Compound & Symmetry & Case & Theory & Remark & Result \\
\hline
BiTaTi$_2$ & P4/mmm & - & HSE12s & - & calculated energy gap 0.00 eV \\
FePTe & P21/c & - & MACE-MPA-0 (machine-learned potential) & - & volume 16.1 Å3/atom \\
Ti$_2$W$_3$ & R$\bar{3}$m & (0001) plane strained biaxially by +1% & PBEsol & - & lowest zone-center optical phonon frequency (negative if imaginary) 145.0 cm^-1 \\
BaPbPdSi$_2$ & I4mm & - & PBEsol & - & volume 22.6 Å3/atom \\
CuHf$_2$Nb$_2$ & I4/mmm & - & PET-OMat-S (machine-learned potential) & without LO-TO splitting & highest phonon wavenumber at q = 0 (without LO–TO splitting) 215 cm^-1 \\
C$_3$SSe$_2$Y$_6$ & C2/m & under 3 GPa pressure & PBEsol & without LO-TO splitting & highest phonon wavenumber at q = 0 (without LO–TO splitting) 468 cm^-1 \\
InN$_5$Sc$_2$Y$_2$ & Immm & - & PBEsol & doubtful & low-frequency dielectric constant 76.4 \\
TaNi & Cmcm & - & HSE12s & - & volume 14.2 Å3/atom \\
Al$_2$CdSeTe$_3$ & P1 & - & r²SCAN & without LO-TO splitting & highest phonon wavenumber at q = 0 (without LO–TO splitting) 347 cm^-1 \\
SSeSi & P2$_1$/c & - & PET-OMAD-S+D3(BJ) (machine-learned potential) & - & volume 22.6 Å3/atom \\
Mg4STe2Se & Pm & - & SevenNet-l3i5 (machine-learned potential) & - & polycrystalline shear modulus in the Voigt-Reuss-Hill approximation 17.09 GPa; VRH Young's modulus 44.71 GPa; frequency of the highest optical mode at Γ in the computed cell 304.8 cm^-1; mixing energy relative to Mg$_4$STe$_3$ and Mg$_4$SSe$_3$ in the Amm2 structure 13.02 meV per atom; VRH Poisson's ratio 0.308; longitudinal wave velocity of the polycrystalline aggregate 4.342 km s⁻¹ \\
Bi$_2$O$_6$Sr & P$\bar{3}$1m & +4.5% biaxial strain in (10$\bar{1}$0), no Poisson relaxation & HSE06 & - & mean NN distance 2.173 Å; shortest Sr–X distance (X in the first shell) 2.675 Å; longest center-to-vertex distance in the Sr coordination polyhedron 2.744 Å \\